Simulation summary

Compound; Symmetry; Case; Functional; Remark; Activation energy for Mo-vacancy-mediated diffusion at equilibrium under Mo-rich conditions, referenced to the most stable site [eV]; P-rich equilibrium activation enthalpy of diffusion via V_Mo, with its most stable site as the zero of energy [eV]
hexagonal MoP; P-6m2; K impurity, chemical potentials bounded by the elemental phases or spontaneous vacancy formation, competing compounds not considered; r2SCAN meta-GGA; "this method missed its lab check; this route is in doubt"; 5.86; 4.44